DFT results

r2SCAN predicts that CaCu₄P₂ (P4₂/mnm) has a bulk modulus of 115 GPa. r2SCAN gives Ba₅Mo₄O₁₅ (P3̄m1) a bulk modulus of 128 GPa. r2SCAN predicts that Be₄Te₃Se (I4̄2m) has a bulk modulus of 64 GPa. r2SCAN gives BaYCuS₃ (Cmcm) a bulk modulus of 58 GPa. r2SCAN+D4 gives Ra5Hg3Sb (I4/mmm) a bulk modulus of 22 GPa. r2SCAN+rVV10 predicts that RbY₂InSe₄ (R3̄m) has a bulk modulus of 42 GPa. r2SCAN+rVV10 gives Th₃ReC₄ (Pmmm) a bulk modulus of 177 GPa. r2SCAN gives Y3NbO7 (Imma) a bulk modulus of 154 GPa. r2SCAN predicts that LiTiTa3N5 (C2) has a bulk modulus of 282 GPa. r2SCAN gives Mn7Ni2Al7 (Pmmm) a bulk modulus of 118 GPa. r2SCAN gives LaMoSbO₆ (P1̄) a bulk modulus of 84 GPa. PBEsol predicts that Sm4Re3Al5 (C2221) has a bulk modulus of 108 GPa. PBEsol gives Pt₂GaO₆ (P4₂/mnm) a bulk modulus of 242 GPa. r2SCAN+rVV10 gives NaLaTi₃Bi₅ (C2/m) a bulk modulus of 49 GPa. r2SCAN+U gives CuFe₂Mo₃O₁₂ (P1̄) a bulk modulus of 39 GPa. r2SCAN predicts that Mo₄CrGe₃ (I4/mcm) has a bulk modulus of 208 GPa.